With r²SCAN, we obtain for NiZnSb (F-43m) a ρ(300 K) of 7.7 uOhm cm.

Calculations on monoclinic C3 Hf2 Zr2 (C2/c, No. 15) with PBEsol yield a ρ(300 K) of 19.9 uOhm cm.

With PBEsol, we obtain for orthorhombic Ca2 Sr1 Zn2 (Cmmm, No. 65) a ρ(300 K) of 23.9 uOhm cm.

Calculations on Zr2AlN (P63/mmc) with r²SCAN yield a ρ(300 K) of 24.4 uOhm cm.

Calculations on tetragonal Ca2 In8 Pt1 (P4/mmm, No. 123) with r²SCAN yield a ρ(300 K) of 21.3 uOhm cm.

With PBEsol, we obtain for orthorhombic Ge1 O1 Ti3 (Cmcm, No. 63) a ρ(300 K) of 52.4 uOhm cm.

Calculations on orthorhombic C1 Cu1 Zr3 (Cmcm, No. 63) with PBEsol yield a ρ(300 K) of 39.9 uOhm cm.

Calculations on hexagonal Al1 C2 Nb3 (P6_3/mmc, No. 194) with r²SCAN yield a ρ(300 K) of 58.5 uOhm cm.